First-principles data

Sc6As3PS2 (C2/m), neutral Sc interstitial, 36-atom cell / GGA-PBEsol / DOS near E_F (about ±0.4 eV): 0.412 states/eV per atom